Computed values

Q: What does r2SCAN + a Boltzmann size-effect model give for delta-Pd$_2$Al$_3$ (single-crystalline, (0001) top surface, in-plane current with I ⟂ [11$\bar{2}$0], specularity parameter p = 0 at all surfaces) (remark: not checked against measurements; its bulk resistivity comes from a calculation that missed its lab check)?
A: The electrical resistivity as a 5 nm thin film at 295 K is 16.3 micro-ohm cm, the electrical resistivity as a 10 nm thin film at 295 K is 11.2 micro-ohm cm and the electrical resistivity as a 20 nm thin film at 295 K is 8.38 micro-ohm cm.

Task: estimate the rev-vdW-DF2 result for the bond-breaking step that turns adsorbed C$_2$H$_5$ into adsorbed C$_2$H$_4$ plus hydrogen adatom on N/Ti-terminated TiN(100) (remark: this method missed its lab check).
Answer: activation energy from the adsorbed reactant 1.22 eV

Q: What does r2SCAN+rVV10 give for H2O adsorbed on a full inhibitor layer of bis(dimethylamino)dimethylsilane (bound by SiMe2(NMe2)2 + H* → SiC4H12N* + C2H7N; 0.7 per nm²) on model SiOCH: methylated a-SiO$_2$, 2.8 Si-CH$_3$ nm⁻², 1.4 OH nm⁻² (cell footprint 1.45 nm²) (remark: this method missed its lab check on layers' densities and losses; one patch of a glass that a learned potential made; the slab may have a lower form)?
A: The adsorption energy of the intact molecule, negative when bound is -0.34 eV.

Task: estimate the rev-vdW-DF2 result for the elementary step *CO → *C + *O on Mo(110) in the presence of 7.1 preadsorbed CO per nm² (1.12 nm² of surface per periodic cell) (remark: not checked against measurements; the layer rearranges into a higher form than its reference, and a lower one may exist).
Answer: energy change of the surface reaction, each species adsorbed on its own -1.65 eV